{"compound": "(11-20)-oriented ordered Hg₀.₄Zn₀.₆Se₀.₂Te₀.₈ surface", "space_group": "R3m", "system": "4.4 Å thin film", "method": "HSE06", "calculated electronic band gap [eV]": 2.53}
{"compound": "(1 1 0)-oriented MgRh₂W surface", "space_group": "P4/mmm", "system": "4.0 Å thin film", "method": "PBEsol", "work function φ [eV]": 4.55}
{"compound": "AgGaSr₂", "space_group": "P4/mmm", "method": "v2-sregTM", "remark": "doubtful", "Fermi velocity averaged over the Fermi surface [10⁵ m/s]": 3.899}
{"compound": "(1 1 0)-oriented CoNi₃ surface", "space_group": "P4/mmm", "system": "3.5 Å thin film", "method": "PBEsol+SOC", "density of electronic states g(E) within roughly 0.2 eV on either side of the Fermi level [states/eV per atom]": 1.595, "highest spin magnetic moment among all atomic sites [μ_B]": 1.860, "largest magnitude of the atomic orbital moment μL [μ_B]": 0.104}